## Ba6OS15Ti5 (space group No. 20)
HSE06 results
electronic permittivity: 6.86
refractive index: 2.62
birefringence: 0.169
reflectance below the gap: 0.200
electronic polarisability: 100 Å³ per formula unit

## BaSr2Ti2O7 (space group I4/mmm)
r²SCAN results
volume: 13.3 Å³/atom